DFT results

[an independent-particle absorption spectrum (r2SCAN, shifted to HSE06's gap)] triclinic Ca2Hg3Zn2F10 (space group P-1): refractive-index anisotropy at 589 nm = 0.629, refractive index at 589 nm = 1.99, calculated absorption onset relative to the band gap = 0.32 eV
[r2SCAN] tetragonal Cs2HgF4 (space group I4/mmm): high-frequency dielectric constant = 2.56, frequency of the lowest Γ-point optical mode = 49 cm⁻¹, highest zone-centre phonon wavenumber with the longitudinal-optical (LO) correction = 383 cm⁻¹